1. Mg3MnCo2 (#227): DFT-r2SCAN Mn–Co nearest-neighbor distance 2.45 Å, Mg–Co nearest-neighbor distance 2.84 Å
2. AcZn2VN4 (#121): DFT-r2SCAN n-type DOS effective mass 1.1 mₑ, effective DOS N_c (T = 300 K) 2.9e+19 cm⁻³, energy difference between the first and second conduction bands 0.74 eV, m_h 0.75 mₑ, m_h* (DOS) 1.4 mₑ, effective density of states in the valence band at room temperature 4e+19 cm⁻³
3. CuRhF6 (#163): DFT-r2SCAN bulk-to-shear modulus ratio 1.78, P-wave velocity V_P 4.99 km/s, transverse wave speed c_T 2.82 km/s, average sound velocity 3.14 km/s, Debye temperature (Θ_D) 418 K, κ_min 1.2 W/(m K)
4. Nb15W (Cmmm): DFT-r2SCAN DOS at E_F 1.29 per eV per atom